Computed values

La3AsS (P21/m, #11) | r²SCAN+SOC | calculated Eg 0.00 eV
Mg5S3Te2 (Immm, #71) | HSE06 hybrid DFT | calculated Eg 0.98 eV
Hf3TiO8 (Cmmm, #65), on the lattice of Hf3ZrO8 | GW (G₀W₀@r²SCAN) | calculated Eg 3.00 eV
Au5In2Sn2 (P-3m1), at 1 GPa | DFT (PBEsol) | calculated Eg 0.00 eV
C10H7N3 (P-1), +2.4% biaxial strain in the (010) plane | HSE12s | calculated Eg 3.14 eV
CH4N2Se (Pmc21), at 3 GPa | r²SCAN+D3(BJ) | calculated Eg 2.98 eV
Zr2N2Te (Immm, #71) | mBJ | calculated Eg 0.64 eV
Ga5N4Sb (R3m, #160), +1% biaxial strain in the (0001) plane, other dimensions held | vdW-DF-cx | calculated Eg 0.00 eV
Tl2PBi (I-42d) | DFT (PBEsol) | calculated Eg 0.00 eV
BiScCl6 (R-3, #148) | RS-DDH | calculated Eg 4.58 eV
Hf4ZrS6Se4 (P3m1, #156), at 1 GPa | TPSSh | calculated Eg 1.08 eV
Co2Ga2Ge (P-3m1, #164), +1% biaxial strain in the (0001) plane | DFT-LDA | calculated Eg 0.00 eV